DFT results

At the RPBE//rev-vdW-DF2 level, the reaction Mo(PhEt)2* → Mo(PhEt)* + PhEt* on Mo(321) precovered with 0.6 PhEt per nm² (1.67 nm² cell, PhEt: ethylbenzene) (remark: any barrier to entering the layer is left out) shows an E<sub>TS</sub> relative to the gas-phase reactant of -1.89 eV. According to HSE06, a gold substitutional on gallium in gallium mononitride (charge -1, spin 1/2, about C3v symmetry, nucleus: N with 4 Ga at 1.96 Å, 3.2 Å from the atom with the most spin) has an isotropic ¹⁴N hfcc of 8.47 MHz, a ¹⁴N anisotropic hyperfine constant b (A∥ = a + 2b) of 0.76 MHz, a ¹⁴N nuclear quadrupole coupling constant of 0.11 MHz, a quadrupolar asymmetry parameter η<sub>Q</sub> of 0.00, a net spin within the atom's Voronoi cell of 0.020 electrons and a s-orbital spin population in the atom's PAW sphere of 0.003 electrons.